First-principles data

r²SCAN on HSE06 geometries gives a pair made of N replacing O and a Mg monovacancy in periclase (MgO) (charge -1, spin 1, about C2v symmetry, nucleus: Mg with 5 O at 2.03 to 2.15 Å and 1 N at 2.19 Å, 2.19 Å from the atom with the most spin, mean of 4 alike) (remark: the isotropic part lacks core polarization) a ²⁵Mg isotropic hyperfine coupling constant of 1.75 MHz and an axial component b of the ²⁵Mg hyperfine tensor (A_∥ = A_iso + 2b) of -0.50 MHz.